MS0 gives CoPd3 [P4/nmm] an average DOS within approximately ±0.2 eV of the Fermi level of 1.219 states/eV per atom, an electron spin polarization in an energy window around E_F of -54.17 % and a largest local magnetic moment (spin contribution) of 2.057 Bohr magnetons. Experiment gives CoPd3 (phase not stated) an ordered moment of 2 μB (for Co, neutron diffraction).
TM predicts that Fe5Pt4 [I4/mmm] (ferromagnetic order) (remark: doubtful: it includes the strain energy of another functional's geometry) has an enthalpy of formation of -0.13 eV per atom.
DFT-PBEsol predicts that ordered ScCuGe0.5Si0.5Sb [P-4m2] has an incompressibility of 92 GPa.
DFT-PBEsol gives CdBH5 [C2/c] (-0.5% biaxial strain in the (001) plane) a mean atomic volume of 9.5 Å³ per atom.
MACE-MPA-0 (machine-learned potential) gives Fe3Co5 [Pmmm] an enthalpy of formation of -0.02 eV per atom.
DFT-HSE06 gives ordered Hf0.8Ti0.2C [R-3m] an enthalpy of formation of -1.02 eV per atom.
DFT-r2SCAN gives ordered Sn0.25Ge0.25Si0.5O2 [Pm] a mean atomic volume of 9.2 Å³ per atom.
DFT-HSE06 predicts that iron(III) selenide (Fe2Se3) [R-3] (ferromagnetic order) has a largest local magnetic moment (spin contribution) of 2.924 Bohr magnetons.
DFT-HSE06 gives TiCu2Al5 [I4/mmm] an enthalpy of formation of -0.31 eV per atom.
DFT-r2SCAN predicts that InMnVBr6 [P312] has an average DOS within approximately ±0.2 eV of the Fermi level of 0.393 states/eV per atom, an electron spin polarization in an energy window around E_F of 86.31 % and a largest local magnetic moment (spin contribution) of 4.456 Bohr magnetons.
DFT-PBEsol gives YCu2BiO2Se2 [Cmm2] (Cmm2 order) an enthalpy of formation of -1.37 eV per atom.
DFT (LDA) gives MgRuCo2C [P4/mmm] (remark: doubtful) a modulus of rigidity (Hill average) of 140.3 GPa, a VRH Young's modulus of 352.9 GPa, a C11 of 457.9 GPa, a C12 of 123.6 GPa, a C13 of 113.7 GPa and a C33 of 575.0 GPa.